Calculated properties

Crystal; Space group; Case; Method; Result
BaSrP2Se6; P21; -; r²SCAN+rVV10; "ρ_calc 4.55 g/cc; E_compound − E_competing phases 3 meV per atom; crystal binding energy relative to isolated atoms 3.92 eV per atom"
LiLa2FeO6; R-3; -; r²SCAN+U; "ρ_calc 6.43 g/cc; E_compound − E_competing phases -28 meV per atom"
orthorhombic Tl2HgSe4 (thallium mercury selenide); Pmn2_1, #31; -; r²SCAN+rVV10; "ρ_calc 7.53 g/cc; crystal binding energy relative to isolated atoms 2.56 eV per atom"
tetragonal EuAlBO4; I-4, #82; -; r2SCAN meta-GGA; "ρ_calc 4.98 g/cc; E_compound − E_competing phases 167 meV per atom; crystal binding energy relative to isolated atoms 6.27 eV per atom"
orthorhombic NaGdTi2O6 (sodium gadolinium titanium oxide); Pmn2_1, #31; -; r2SCAN meta-GGA; "ρ_calc 5.55 g/cc; crystal binding energy relative to isolated atoms 6.44 eV per atom"
orthorhombic WNiB2 (tungsten nickel boride); Pnma, #62; -; DFT (PBE); "ρ_calc 11.84 g/cc; E_compound − E_competing phases 16 meV per atom; crystal binding energy relative to isolated atoms 6.75 eV per atom; total DOS at the Fermi energy 0.24 per eV per atom"
triclinic LiMnH2F6; P-1, #2; -; r²SCAN+rVV10; "ρ_calc 3.17 g/cc; crystal binding energy relative to isolated atoms 3.97 eV per atom"
trigonal Ti2TaOs2Ir intermetallic; P-3m1, #164; -; DFT (PBE); "ρ_calc 15.26 g/cc; E_compound − E_competing phases 116 meV per atom; crystal binding energy relative to isolated atoms 7.69 eV per atom; total DOS at the Fermi energy 1.43 per eV per atom"
U2RuC2; I4/mmm; -; r2SCAN meta-GGA; "ρ_calc 13.41 g/cc; crystal binding energy relative to isolated atoms 6.82 eV per atom; total DOS at the Fermi energy 0.52 per eV per atom"
Na2BeGeO4; Pc; no spin; r2SCAN meta-GGA; "ρ_calc 3.52 g/cc; crystal binding energy relative to isolated atoms 4.85 eV per atom"
Tl2RaBaO5; Cc; -; r2SCAN meta-GGA; "ρ_calc 8.37 g/cc; E_compound − E_competing phases 0 meV per atom; crystal binding energy relative to isolated atoms 4.16 eV per atom"
cubic TiV2W intermetallic; F-43m, #216; -; r2SCAN meta-GGA; "ρ_calc 9.25 g/cc; crystal binding energy relative to isolated atoms 5.49 eV per atom; total DOS at the Fermi energy 0.93 per eV per atom"
monoclinic PtI3Cl; Cc, #9; -; r²SCAN+rVV10; "ρ_calc 6.10 g/cc; E_compound − E_competing phases 35 meV per atom; crystal binding energy relative to isolated atoms 2.63 eV per atom"
orthorhombic RbAgI2 (rubidium silver iodide); Cmcm, #63; -; r2SCAN meta-GGA; "ρ_calc 4.46 g/cc; E_compound − E_competing phases 15 meV per atom; crystal binding energy relative to isolated atoms 2.55 eV per atom"
cubic Na3PdSb (sodium palladium antimonide); P2_13, #198; -; r2SCAN meta-GGA; "ρ_calc 4.37 g/cc; E_compound − E_competing phases 132 meV per atom; crystal binding energy relative to isolated atoms 2.35 eV per atom; total DOS at the Fermi energy 0.06 per eV per atom"
U3Ir3Sb4; I-43d; -; DFT (PBE); "ρ_calc 13.21 g/cc; E_compound − E_competing phases -54 meV per atom; crystal binding energy relative to isolated atoms 5.63 eV per atom; total DOS at the Fermi energy 1.60 per eV per atom"